| Formula | Space group | Functional | Result |
|---|---|---|---|
| ScHfAl2 | Cmmm | r2SCAN | volume-specific absorption cross-section σ_abs/V of a small sphere in H₂O (400–700 nm) 17 μm²/μm³; volume-specific absorption cross-section σ_abs/V of a small sphere in H₂O (700–1350 nm) 6.1 μm²/μm³ |
| KFe2S3 | Cmcm | HSE06 | theoretical smallest direct gap 2.49 eV |